{"formula": "amorphous oxide of In and Zn in the atomic ratio 2:1", "case": "Zn atom (bonded to 5 O at 1.98 to 2.40 Å), defect-free, melt-quenched sample 4", "xc": "HSE06 on r2SCAN geometries", "remark": "such values missed their lab check; a learned potential made the glass", "nuclear quadrupole coupling constant C_Q of ⁶⁷Zn [MHz]": -17.5}